First-principles data

Q: What does PBEsol + Landauer transport give for fcc Cu Σ27 (1 -4 1)/(-11 -4 5) asymmetric grain boundary (θ = 35.4°) with interstitial C (stability rank 2 (of 65 sites, from the most stable down) by ML interatomic potential, 1.23 solute atoms per nm² of area) (remark: the same calculation in r2SCAN missed its lab check on pure metals' clean boundaries)?
A: The solute-induced increase in specific grain boundary resistance is 0.132 fΩ m², the area-specific resistance is 0.300 fΩ m², the mean reflection coefficient for electrons is 25.4 % and the ballistic Landauer conductance per unit area is 0.8459 ×10¹⁵ S/m².